Simulation summary

Compound; System; Method; Remark; Most stable charge state for E_F at the valence band maximum of monoclinic HfO2 [e]; Stable charge with the Fermi level at the CBM of monoclinic HfO2 [e]
V_O + 2 F near the m-HfO2(001)/a-SiO2 interface; distance to interface 1 = 0.7 Å, in m-HfO2; HISS; "one site in one model; shallow levels aren't counted; includes a wider rearrangement of the stack"; 2; 0.00